rev-vdW-DF2 gives the band of the bend of CH bonded to C and Si (the 2nd highest in wavenumber of 3 such; one mode per cell) at the reacting site after the step C2H2(g) → C2H2* (at the two atoms of one dimer (bare Si and bare Si)) on otherwise H-passivated Si(001)-(2×1) surface (simulation cell of 2.4 nm²) (remark: the product may have lower forms) a harmonic frequency ω of 1015 1/cm. r²SCAN+rVV10 predicts that the band of the O-H stretch of hydrogen-bonded OH bonded to Si (the lower in wavenumber of 2 such; one mode per cell) at the reacting site before the step O-H* + SiMe3(NMe2) → O-SiMe2(NMe2)* + CH4 on amorphous SiO<sub>2</sub> surface carrying 4.1 × 10¹⁴ OH/cm² (simulation cell of 1.5 nm²) (remark: such values missed their lab check in r2SCAN+rVV10; one small patch, and a learned potential made the glass) has a harmonic frequency ω of 3443 1/cm and a harmonic frequency with H replaced by D of 2510 1/cm.